Calculated properties

r2SCAN+rVV10 run on β-Si3N4(0001) terminated with 6.0 NH2 and 6.0 NH groups per nm², reaction N-InMe2* + NH3 → N-InMe(NH2)* + CH4 (co-reactant's ligand exchange; following N-H* + InMe3 → N-InMe2* + CH4; the grafted In is bonded to one N and two NH2 of the surface), surface cell area 1.50 nm² finished: r(In-N), bond formed, in the product geometry = 2.14 Å